## Ba(N$_3$)Cl (P2$_1$/m), n-type carriers
HSE06 + spin-orbit coupling results
Seebeck coefficient α for a doping density of 1e+18/cm³ at 600 K: -588 μV K⁻¹
Seebeck coefficient α for a doping density of 1e+19/cm³ at 600 K: -391 μV K⁻¹
Seebeck coefficient α for a doping density of 1e+20/cm³ at 600 K: -201 μV K⁻¹
Seebeck coefficient α for a doping density of 1e+21/cm³ at 600 K: -55 μV K⁻¹

## copper thiophosphate (Cu$_3$PS$_4$) (I$\bar{4}$2m), n-type carriers
r2SCAN + spin-orbit coupling results
remark: The undoped crystal's own electrons and holes change the coefficient by 10 μV/K or more up to 10¹⁸ per cm³ at 900 K, and the second set's often at heavier doping and lower temperature too. Those values hang on the gap, and on giving electrons and holes the same relaxation time. r2SCAN usually makes a gap too narrow. HSE06 gives these bands a gap of 2.11 eV
Seebeck coefficient α for a doping density of 1e+18/cm³ at 600 K: -617 μV K⁻¹
Seebeck coefficient α for a doping density of 1e+19/cm³ at 600 K: -420 μV K⁻¹
Seebeck coefficient α for a doping density of 1e+20/cm³ at 600 K: -234 μV K⁻¹
Seebeck coefficient α for a doping density of 1e+21/cm³ at 600 K: -111 μV K⁻¹

## HfTi$_2$Ni$_4$Sb$_4$ (I$\bar{4}$2m), hole-type charge carriers
r2SCAN + spin-orbit coupling results
remark: The undoped crystal's own electrons and holes change the coefficient by 10 μV/K or more up to 10¹⁸ per cm³ at 600 K and up to 10¹⁹ at 900 K, and the second set's often at heavier doping and lower temperature too. Those values, of which some even have their sign reversed, hang on the gap, and on giving electrons and holes the same relaxation time. HSE06 gives these bands a gap of 0.88 eV
Seebeck coefficient α for a doping density of 1e+18/cm³ at 600 K: 662 μV K⁻¹
Seebeck coefficient α for a doping density of 1e+19/cm³ at 600 K: 581 μV K⁻¹
Seebeck coefficient α for a doping density of 1e+20/cm³ at 600 K: 384 μV K⁻¹
Seebeck coefficient α for a doping density of 1e+21/cm³ at 600 K: 192 μV K⁻¹

## MgAu$_2$F$_8$ (P2$_1$/c), hole-type charge carriers
r2SCAN + spin-orbit coupling results
remark: The holes are so heavy that they may hop rather than move in bands, which the calculation assumes
Seebeck coefficient α for a doping density of 1e+18/cm³ at 600 K: 858 μV K⁻¹
Seebeck coefficient α for a doping density of 1e+19/cm³ at 600 K: 659 μV K⁻¹
Seebeck coefficient α for a doping density of 1e+20/cm³ at 600 K: 461 μV K⁻¹
Seebeck coefficient α for a doping density of 1e+21/cm³ at 600 K: 261 μV K⁻¹

## Sr$_2$CuInO$_3$S (P4/nmm), hole-type charge carriers
HSE06 + spin-orbit coupling results
Seebeck coefficient α for a doping density of 1e+18/cm³ at 600 K: 662 μV K⁻¹
Seebeck coefficient α for a doping density of 1e+19/cm³ at 600 K: 464 μV K⁻¹
Seebeck coefficient α for a doping density of 1e+20/cm³ at 600 K: 266 μV K⁻¹
Seebeck coefficient α for a doping density of 1e+21/cm³ at 600 K: 77 μV K⁻¹

## Cs$_4$KLiGa$_2$F$_{12}$ (R$\bar{3}$m), n-type carriers
r2SCAN + spin-orbit coupling results
Seebeck coefficient α for a doping density of 1e+18/cm³ at 600 K: -492 μV K⁻¹
Seebeck coefficient α for a doping density of 1e+19/cm³ at 600 K: -297 μV K⁻¹
Seebeck coefficient α for a doping density of 1e+20/cm³ at 600 K: -123 μV K⁻¹

## CsSn$_2$Cl$_5$ (I4/mcm), hole-type charge carriers
HSE06 + spin-orbit coupling results
Seebeck coefficient α for a doping density of 1e+18/cm³ at 600 K: 757 μV K⁻¹
Seebeck coefficient α for a doping density of 1e+19/cm³ at 600 K: 558 μV K⁻¹
Seebeck coefficient α for a doping density of 1e+20/cm³ at 600 K: 360 μV K⁻¹
Seebeck coefficient α for a doping density of 1e+21/cm³ at 600 K: 165 μV K⁻¹

## BaSi$_6$ON$_8$ (Imm2), n-type carriers
r2SCAN + spin-orbit coupling results
Seebeck coefficient α for a doping density of 1e+18/cm³ at 600 K: -714 μV K⁻¹
Seebeck coefficient α for a doping density of 1e+19/cm³ at 600 K: -516 μV K⁻¹
Seebeck coefficient α for a doping density of 1e+20/cm³ at 600 K: -322 μV K⁻¹
Seebeck coefficient α for a doping density of 1e+21/cm³ at 600 K: -146 μV K⁻¹